Calculated properties

We ran r2SCAN ΔSCF on r2SCAN+rVV10 geometries on a Si atom (bonded to 4 Ta of the surface) of reacted Si2Cl6 (split into ClSi (on Ta), 5 × Cl (on Ta) and Si (on Ta)) on clean Ta(110) (coverage 0.81 per nm²) (remark: not checked against measurements; other products may be lower) and found that its core-level Si 2p3/2 binding-energy shift (relative to Si bonded to 3 Cl and Si in gaseous Si2Cl6, after adding the adsorbate-free surface's work function) is -6.57 eV, its initial-state part of the Si 2p3/2 shift (relative to Si bonded to 3 Cl and Si in gaseous Si2Cl6, after adding the adsorbate-free surface's work function) is -3.06 eV and its final-state (screening) part of the Si 2p3/2 shift (relative to Si bonded to 3 Cl and Si in gaseous Si2Cl6, after adding the adsorbate-free surface's work function) is -3.51 eV.
When a Si atom (in C6H18ClInSbSi2; bonded to 3 C and Sb; one of 2 alike) of the adsorbed product of the step O-InCl2* + Sb(SiMe3)3 → O-InCl(Sb(SiMe3)2)* + SiMe3Cl (earlier: InCl3 monomer binds at O-H and loses Cl as HCl) on α-cristobalite SiO2(101) surface with 4.9 single silanol groups per nm² (coverage 0.61 per nm²) is calculated with PBEsol ΔSCF on r2SCAN+rVV10 geometries (remark: not checked against measurements; the product may have lower forms; less sure, as electrons probably drifted into a level that the hole pulls down), the core-level Si 2p3/2 binding-energy shift (relative to Si bonded to 3 C and Sb in gaseous Sb(SiMe3)3) is 0.34 eV.
We ran HSE06 ΔSCF on r2SCAN+rVV10 geometries on a Si atom (in Br3Si; bonded to 3 Br, and to O of the surface) of reacted SiBr4 (split into Br3Si (on O) and Br (on Hf)) on am-HfO2 with a surface OH concentration of 6.7 per nm² (coverage 0.84 per nm²) (remark: not checked against measurements; one small patch, and a learned potential made the glass; other products may be lower) and found that its core-level Si 2p3/2 binding-energy shift (relative to Si bonded to 4 Br in gaseous SiBr4) is -2.43 eV.
When a Si atom (bonded to 2 N and 2 C) of intact adsorbed SiMe2(NMe2)2 on clean In0.5Ga0.5As(110) (coverage 0.69 per nm²) is calculated with r2SCAN ΔSCF on r2SCAN+rVV10 geometries (remark: not checked against measurements; the alloy is an ordered stand-in), the core-level Si 2p3/2 binding-energy shift (relative to Si bonded to 2 N and 2 C in gaseous SiMe2(NMe2)2) is 0.27 eV, the initial-state part of the Si 2p3/2 shift (relative to Si bonded to 2 N and 2 C in gaseous SiMe2(NMe2)2) is 1.54 eV and the final-state (screening) part of the Si 2p3/2 shift (relative to Si bonded to 2 N and 2 C in gaseous SiMe2(NMe2)2) is -1.27 eV.
We ran PBEsol ΔSCF on r2SCAN+rVV10 geometries on a Si atom (bonded to H and 3 N) of intact adsorbed SiH(NMe2)3 on clean Ge(100)-p(2×2) with buckled dimers (coverage 0.78 per nm²) (remark: not checked against measurements) and found that its core-level Si 2p3/2 binding-energy shift (relative to Si bonded to H and 3 N in gaseous SiH(NMe2)3) is 1.13 eV.
When a Si atom (bonded to 2 H and I, and to O of the surface) of intact adsorbed SiH2I2 on clean m-ZrO2(-111) (coverage 0.75 per nm²) is calculated with r2SCAN ΔSCF on r2SCAN+rVV10 geometries (remark: not checked against measurements; partly dissociated, with a bond stretched by over 18%; at best metastable, as a reacted form is lower), the core-level Si 2p3/2 binding-energy shift (relative to Si bonded to 2 H and 2 I in gaseous SiH2I2) is -1.29 eV, the initial-state part of the Si 2p3/2 shift (relative to Si bonded to 2 H and 2 I in gaseous SiH2I2) is -0.33 eV and the final-state (screening) part of the Si 2p3/2 shift (relative to Si bonded to 2 H and 2 I in gaseous SiH2I2) is -0.96 eV.
We ran PBEsol ΔSCF on r2SCAN+rVV10 geometries on a Si atom (bonded to 2 H and 2 Cl) of intact adsorbed SiH2Cl2 on bare anatase TiO2(101) (coverage 0.86 per nm²) (remark: not checked against measurements; at best metastable, as a reacted form is lower) and found that its core-level Si 2p3/2 binding-energy shift (relative to Si bonded to 2 H and 2 Cl in gaseous SiH2Cl2) is -0.55 eV.